First-principles data

Sr3YFeO6 (R-3c), at 600 K
functional: r2SCAN+U
frequency below which heat is carried (50%): 71 cm-1
frequency below which heat is carried (90%): 268 cm-1